Simulation summary

PBEsol run on PtCo₂Ti in #123, under biaxial strain of -2.25% in the (001) plane, other dimensions fixed (remark: doubtful: the cells may be in different spin or electronic states, so their differences needn't come from the stated change; without LO-TO splitting) finished: highest phonon wavenumber at q = 0 (without LO–TO splitting) = 286 cm^-1
r2SCAN run on LaPtGe3 in I4mm, +3% uniaxial strain along [001], other dimensions held (remark: without LO-TO splitting) finished: highest phonon wavenumber at q = 0 (without LO–TO splitting) = 218 cm^-1
PBEsol run on GdSeF in P4/nmm (remark: without LO-TO splitting) finished: highest phonon wavenumber at q = 0 (without LO–TO splitting) = 301 cm^-1
SevenNet-0 (machine-learned potential) run on NbGaF₆ in #225 (remark: without LO-TO splitting) finished: highest phonon wavenumber at q = 0 (without LO–TO splitting) = 626 cm^-1
PET-OMat-S (machine-learned potential) run on NbW2Ir3 in P4/mmm (remark: without LO-TO splitting) finished: highest phonon wavenumber at q = 0 (without LO–TO splitting) = 216 cm^-1
SevenNet-l3i5 (machine-learned potential) run on Al₉Y₂La in #166 (remark: without LO-TO splitting) finished: highest phonon wavenumber at q = 0 (without LO–TO splitting) = 330 cm^-1
rVV10 run on La2H2ClI3 in P3m1 (remark: without LO-TO splitting) finished: highest phonon wavenumber at q = 0 (without LO–TO splitting) = 927 cm^-1
r2SCAN run on cubic trizirconium tetranitride, -0.5% (110) biaxial strain (remark: without LO-TO splitting) finished: highest phonon wavenumber at q = 0 (without LO–TO splitting) = 679 cm^-1
HSE06 run on WMo3 in Cmmm (remark: without LO-TO splitting) finished: highest phonon wavenumber at q = 0 (without LO–TO splitting) = 267 cm^-1
N12 run on ordered RbMgAs₀.₅Sb₀.₅ in #99 (remark: without LO-TO splitting) finished: highest phonon wavenumber at q = 0 (without LO–TO splitting) = 269 cm^-1
r²SCAN+D3(BJ) run on SiSTe in #166, -1.5% (0001) biaxial strain (remark: without LO-TO splitting) finished: highest phonon wavenumber at q = 0 (without LO–TO splitting) = 441 cm^-1
GAM run on CrZnF₆ in #148, ε_[0001] = +2.4%, uniaxial (remark: without LO-TO splitting) finished: highest phonon wavenumber at q = 0 (without LO–TO splitting) = 583 cm^-1
HSE12 run on Fe₃WSi₂ in #123, ε_[100] = +0.75%, uniaxial (remark: without LO-TO splitting) finished: highest phonon wavenumber at q = 0 (without LO–TO splitting) = 471 cm^-1
MACE-MPA-0 (machine-learned potential) run on Co₂EuGe₂ in #139 (remark: without LO-TO splitting) finished: highest phonon wavenumber at q = 0 (without LO–TO splitting) = 270 cm^-1
PET-OMAD-S (machine-learned potential) run on Pb₃RhLa in #107 (remark: without LO-TO splitting) finished: highest phonon wavenumber at q = 0 (without LO–TO splitting) = 200 cm^-1
HSE06+D3(BJ) run on 2H-TaSe2 in P63/mmc, +1.12% shear strain between [1-100] and [0001] (remark: without LO-TO splitting) finished: highest phonon wavenumber at q = 0 (without LO–TO splitting) = 285 cm^-1
PBEsol run on MgCd2S3 in P3m1 (remark: without LO-TO splitting) finished: highest phonon wavenumber at q = 0 (without LO–TO splitting) = 355 cm^-1
r2SCAN run on MgAgCsTe₂ in #119, ε_[100] = +3%, uniaxial (remark: without LO-TO splitting) finished: highest phonon wavenumber at q = 0 (without LO–TO splitting) = 243 cm^-1
r2SCAN run on MgHg₂SeTe₂ in #44, pressure: 3 GPa (remark: without LO-TO splitting) finished: highest phonon wavenumber at q = 0 (without LO–TO splitting) = 304 cm^-1
r2SCAN run on CuSr₂LiO₄ in #123 (remark: without LO-TO splitting) finished: highest phonon wavenumber at q = 0 (without LO–TO splitting) = 595 cm^-1
HSEsol run on AgPt₂Ti in #139 (remark: without LO-TO splitting) finished: highest phonon wavenumber at q = 0 (without LO–TO splitting) = 237 cm^-1
PBEsol run on Al₄In₂P₃As₃ in #156 (remark: without LO-TO splitting) finished: highest phonon wavenumber at q = 0 (without LO–TO splitting) = 448 cm^-1
r2SCAN run on Au₂GeSe₃ in #44 (remark: without LO-TO splitting) finished: highest phonon wavenumber at q = 0 (without LO–TO splitting) = 254 cm^-1
HSE06 run on Sn₂CuCa₃ in #123 (remark: without LO-TO splitting) finished: highest phonon wavenumber at q = 0 (without LO–TO splitting) = 182 cm^-1